DFT results

rVV10 predicts that C8H5ClN4 [P-1] (remark: doubtful: the cell isn't fully relaxed) has a hole effective mass (harmonic mean over directions) of 2.030 m0. DFT (PBEsol) predicts that RbTe [P-62m, #189] has a hole effective mass (harmonic mean over directions) of 1.185 m0. optB88-vdW predicts that In3Ga4P6As [Cm] has a hole effective mass (harmonic mean over directions) of 0.156 m0. r2SCAN meta-GGA predicts that SrO2 [Pnma] (+1% biaxial strain in the (010) plane) has a hole effective mass (harmonic mean over directions) of 1.678 m0, an elastic strain energy of 1.127 meV per atom and an average of the two in-plane principal stresses (tension taken as positive) of 1.299 GPa. r2SCAN+D3(BJ) predicts that Ge₂H₄O₂SSe [Pc, #7] (under an applied pressure of 2 GPa) has a hole effective mass (harmonic mean over directions) of 1.034 m0. DFT (PBEsol) predicts that CsZnCoH₆ [P312, #149] (under an applied pressure of 3 GPa) has a hole effective mass (harmonic mean over directions) of 1.805 m0. HSE06 hybrid DFT gives Sr₂AlNbO₆ [Fm-3m, #225] (+3.6% strain along [111], no Poisson relaxation) (remark: doubtful: the result may have an error that comes from the set-up or the analysis) a hole effective mass (harmonic mean over directions) of 1.167 m0. r2SCAN meta-GGA predicts that RbMg4Bi3 [P4/mmm] has a hole effective mass (harmonic mean over directions) of 0.462 m0.